DFT results

Crystal	System	Method	Remark	⁶⁷Zn C_Q [MHz]
a-InGaZnO₄	Zn atom (bonded to 4 O; to 5 O without the defect; 2.58 Å from the defect) at an O vacancy (charge 0; the missing O was bonded to 1 In and 3 Zn; nearest metals In at 1.6 Å, Zn at 1.8 Å, Zn at 2.2 Å, Zn at 2.6 Å and In at 3.2 Å)	LAK on r²SCAN geometries	such values missed their lab check; a learned potential made the glass	-26.2